We ran DFT-r2SCAN on the (101) surface of La16Ni8O33 (space group I-4) (ending in O over Ni4O4, O and O and, on the other side, ending in 3 O over O and La) and found that its mean surface excess energy per unit area is 1.05 J m-2 and its azimuthally averaged mean surface stress (tensile > 0) is 0.9 N/m.

We ran DFT-r2SCAN on the (010) face of AsGa₂Rh₅ (space group Pbam, #55) (top layer Rh, then Ga and, on the other side, top layer RhAs, then Rh) and found that its mean surface excess energy per unit area is 1.90 J m-2 and its azimuthally averaged mean surface stress (tensile > 0) is 3.1 N/m.

We ran DFT-r2SCAN on the (101) face of Mg₄PdSr (space group Pmma, #51) (top layer Mg, then Sr and, on the other side, top layer Sr, then Mg) and found that its mean surface excess energy per unit area is 0.73 J m-2 and its azimuthally averaged mean surface stress (tensile > 0) is 0.5 N/m.

We ran DFT-r2SCAN on the (0001) surface of NiNb4S8 (space group P63/mmc) (ending in Ni over 4 S and, on the other side, ending in 4 S over 4 Nb) and found that its mean surface excess energy per unit area is 0.49 J m-2 and its azimuthally averaged mean surface stress (tensile > 0) is -0.2 N/m.